DFT-r2SCAN run on TlInO3 in R-3 finished: net magnetic moment = 0.00 μB per atom
DFT-r2SCAN run on rhombohedral Rb₈C₂I₃Br₃ in R-3m finished: net magnetic moment = 0.00 μB per atom
r2SCAN+U run on Cr2Si5O12 in C2 finished: net magnetic moment = 0.00 μB per atom
r2SCAN+rVV10 run on monoclinic bismuth niobium oxide BiNb₂O₇ in P2 (remark: the magnetic order is undecided) finished: net magnetic moment = 0.00 μB per atom
r2SCAN+U run on orthorhombic magnesium scandium gallium oxide MgScGaO₄ in Imma finished: net magnetic moment = 0.00 μB per atom
r2SCAN+rVV10 run on hexagonal lithium arsenide Li₃As in P6₃/mmc finished: net magnetic moment = 0.00 μB per atom
r2SCAN+U run on tetragonal titanium ruthenium oxide TiRuO₄ in P-42₁m finished: net magnetic moment = 0.00 μB per atom
DFT-HSE06 run on Sr2LaCoO5 in Pmma finished: net magnetic moment = 0.00 μB per atom
r2SCAN+rVV10 run on monoclinic indium selenide In₅Se₆ in C2/m finished: net magnetic moment = 0.00 μB per atom
r2SCAN+rVV10 run on PtGa2SiS6 in P42/m finished: net magnetic moment = 0.00 μB per atom
DFT-r2SCAN run on trigonal CaCoCrWSe₆ in P-31c (remark: the magnetic order is undecided) finished: net magnetic moment = 0.10 μB per atom
DFT-r2SCAN run on orthorhombic iron rhodium hydride FeRh₂H in Immm finished: net magnetic moment = 1.02 μB per atom
DFT-r2SCAN run on orthorhombic vanadium tungsten nitride VWN₃ in Fddd finished: net magnetic moment = 0.00 μB per atom
r2SCAN+rVV10 run on monoclinic iron copper gold phosphide Fe₂CuAuP₂ in Cm (remark: the magnetic order is undecided) finished: net magnetic moment = 0.19 μB per atom
r2SCAN+rVV10 run on triclinic gold selenide AuSe₃ in P-1 finished: net magnetic moment = 0.00 μB per atom
r2SCAN+rVV10 run on Mo2Sb3P2 in Amm2 finished: net magnetic moment = 0.00 μB per atom
DFT-r2SCAN run on monoclinic ZrSi₂N₄ in Cc finished: net magnetic moment = 0.00 μB per atom
DFT-r2SCAN run on triclinic copper magnesium rhodium oxide Cu₇MgRh₆O₁₄ in P-1 (remark: the magnetic order is undecided) finished: net magnetic moment = 0.00 μB per atom
DFT-r2SCAN run on NaBe4N3 in Cmcm finished: net magnetic moment = 0.00 μB per atom
DFT-r2SCAN run on tetragonal intermetallic Ta₂Ru₃ in I4/mmm (remark: the magnetic order is undecided) finished: net magnetic moment = 0.10 μB per atom
DFT-r2SCAN run on orthorhombic manganese aluminum tin silicide Mn₂AlSn₃Si₃ in Cmcm finished: net magnetic moment = 0.00 μB per atom
DFT-r2SCAN run on ZnAl2Si2 in Pmma finished: net magnetic moment = 0.00 μB per atom
DFT-r2SCAN run on tetragonal barium iridium oxide Ba₃IrO₅ in P4/mbm (remark: the magnetic order is undecided) finished: net magnetic moment = 0.11 μB per atom
DFT-r2SCAN run on orthorhombic magnesium cobalt germanide MgCoGe in Pnma finished: net magnetic moment = 0.00 μB per atom
r2SCAN+rVV10 run on Cs5BiH2 in Cmmm finished: net magnetic moment = 0.00 μB per atom
DFT-r2SCAN run on VRu2B in I-4 finished: net magnetic moment = 0.00 μB per atom
DFT-r2SCAN run on hexagonal copper hydride CuH in P6₃mc finished: net magnetic moment = 0.00 μB per atom
DFT-r2SCAN run on SrBi2NiSe5 in P3 finished: net magnetic moment = 0.00 μB per atom
DFT-r2SCAN run on monoclinic AuGeNbO₅ in P2₁ finished: net magnetic moment = 0.00 μB per atom
DFT-r2SCAN run on RuRh2PtAl4 in P4/mmm finished: net magnetic moment = 0.00 μB per atom
DFT-r2SCAN run on CrGe3 in P6/mmm finished: net magnetic moment = 0.00 μB per atom
r2SCAN+rVV10 run on trigonal lithium titanium telluride LiTi₃Te₆ in P-3m1 (remark: the magnetic order is undecided) finished: net magnetic moment = 0.10 μB per atom